Within HSE06 hybrid DFT, fluorine at the oxygen position next to niobium at the hafnium position in m-HfO2 (charge +1, spin 1/2, on the O site with 3 Hf at a mean 2.08 Å, about C1 symmetry, nucleus: Hf with 7 O at 2.04 to 2.28 Å, 3.47 Å from the atom with the most spin) (remark: hardly checked against measurements for such a metal; the isotropic part lacks core polarization) is found to have a smallest-magnitude principal value of the ¹⁷⁷Hf hyperfine tensor of 7.15 MHz, an intermediate-magnitude principal value of the ¹⁷⁷Hf hyperfine tensor of 7.61 MHz and a ¹⁷⁷Hf principal hyperfine coupling constant (largest in magnitude) of 8.37 MHz.